Computed values

formula, case, functional, remark, "infrared intensity (per cell, field normal to the surface) [km/mol]"
Si(111) with 100% of its topmost atoms present as Si–H (one H each), "band of the twist of CH2 bonded to C and N (3 modes per cell) at the reacting site after the step Si-H* + Hf(NEtMe)4 → Si-Hf(NEtMe)3* + HNEtMe, cell area 1.2 nm²", DFT (PBEsol), not checked against measurements; the product may have lower forms, 1.1
amorphous SiO2 with 4.1 OH per nm², "band of the torsion of OH bonded to Si (one mode per cell) at the reacting site after the step O-H* + O-Hf(C5H5)(NMe2)2* → (O)2Hf(C5H5)(NMe2)* + HNMe2 (earlier: HfCp(NMe2)3 binds at O-H and loses NMe2 as HNMe2), 1.5 nm² cell", DFT (PBEsol), "not checked against measurements; one small patch, and a learned potential made the glass; the product may have lower forms", 6.2